Computed values

Calculations on polar orthorhombic HfO<sub>2</sub> (S.G. 29, Pca21), 3.12% O site vacancies, uncompensated (epitaxially constrained to the polar phase's +2% biaxially strained (001) plane, in its own most stable orientation, Hf<sub>32</sub>O<sub>62</sub> cell) with r2SCAN+rVV10 (remark: not checked against measurements) yield a min(a<sub>pc</sub>, b<sub>pc</sub>, c<sub>pc</sub>) of 4.950 Å, an intermediate pseudocubic lattice parameter of 5.115 Å and a longest pseudocubic lattice parameter of 5.335 Å.
With HSE06, we obtain for vacant O site in amorphous Ga–Zn oxide (Ga:Zn = 1:5) (O environment 1Ga + 2Zn, 8-site mean, E<sub>F</sub> at the conduction band edge, with respect to ½O<sub>2</sub>) (remark: a learned potential made the glass; not checked against measurements) an energy of formation for charge state +2 of 4.02 eV.